Simulation summary

Q: What does rev-vdW-DF2 give for Se4 Si1 Sn1 in No. 82?
A: The elastic modulus C33 is 37.54 GPa, the elastic modulus C44 is 22.23 GPa, the νH is 0.253, the vL (polycrystal) is 2.917 km s⁻¹, the polycrystalline transverse sound velocity is 1.678 km s⁻¹ and the elastic Debye temperature θD is 181.1 K.